r2SCAN meta-GGA run on AlGa in R-3m, under biaxial strain of -1% in the (0001) plane finished: length of lattice vector a = 2.901 Å, longest Ga–X distance (X = first-shell neighbor) = 2.901 Å